Calculated properties

TASK predicts that the Sn_{As} defect in monoclinic NaH4AsO5 [P21/m] (sublattice concentration 1/4) has a net spin moment of the cell of 1 μB and a largest spin moment on one atom of 0.809 μB.
DFT-r2SCAN gives Cl substituting for S (3-fold site) in a sheet of ZrS3 (8.33% Cl) (remark: doubtful) a net spin moment of the cell of 0.200 μB and a largest spin moment on one atom of 0.105 μB.
DFT (LDA) gives the Ru_{Sb} defect (site 2 of 2) in rhombohedral GeSb2Te4 [R3m] (sublattice concentration 1/8) (remark: doubtful) a net spin moment of the cell of 0.009 μB and a largest spin moment on one atom of 0.002 μB.
r2SCAN+D3(BJ) gives Sc substituting for W in WMo3Se8 [P-6m2] (1 in 4) a net spin moment of the cell of 0.979 μB and a largest spin moment on one atom of 0.181 μB.
HLE16 gives the V_{Rb} (q = 0) defect in monoclinic RbFeSe2 [C2/c] (simulation box of 32 atoms) (remark: doubtful: the moment doesn't fit the electron count, so bands are partly filled on this k-mesh) a net spin moment of the cell of 0.557 μB and a largest spin moment on one atom of 3.422 μB.
r2SCAN+D3(BJ) gives a Zn substitutional on B in SrBa2B2O6 [R-3m] (1 in 8) a net spin moment of the cell of 1 μB and a largest spin moment on one atom of 0.196 μB.
r2SCAN-L predicts that Ba substituting for La in LaScB2O6 [R-3] (1 in 4) has a net spin moment of the cell of 1 μB and a largest spin moment on one atom of 0.075 μB.
DFT-PBEsol gives the Ru_{Cu} defect in tetragonal Cu2ZnSnS4 [I-42m] (sublattice concentration 1/8) (remark: doubtful: the moment doesn't fit the electron count, so bands are partly filled on this k-mesh) a net spin moment of the cell of 2.037 μB and a largest spin moment on one atom of 0.997 μB.
DFT-r2SCAN predicts that Hg substituting for Na (site 2 of 2) in Na2CaSnBr6 [R3] (1 in 6) has a net spin moment of the cell of 1.001 μB.
SCAN+rVV10 gives the Mn_{Ni} defect in cubic WNiAl2 [Fm-3m] (with 25% manganese) (remark: doubtful) a net spin moment of the cell of 3.938 μB.
rMGGAC gives the V_{H} (q = 0) defect (site 1 of 2) in α-CaB2H8 [Fddd] (simulation box of 44 atoms) a net spin moment of the cell of 1 μB and a largest spin moment on one atom of 0.348 μB.
AM05 gives the V_{Zn} (q = 0) defect in triclinic CuZn2P2O8 [P-1] (simulation box of 26 atoms) a net spin moment of the cell of 0.000 μB and a largest spin moment on one atom of 0.000 μB.